Calculated properties

r²SCAN+D3(BJ) predicts that La3InSn3 (C2/m) has a volume of 30.3 Å³ per atom. r²SCAN+SOC predicts that monoclinic BaIrCu (C2/m) has a density of states within about 0.4 eV of the Fermi level of 0.459 states/eV per atom. PBEsol gives a thallium-for-indium substitution (4-fold site) in orthorhombic Sr2Zn4In3Ge (C222) (substitution level 1/9) a substitution energy of 0.31 eV. HSEsol gives tetragonal Ba3Ti2O6(1 0 1) (I4/mmm) (film thickness 3.9 Å) a calculated band gap of 0.00 eV.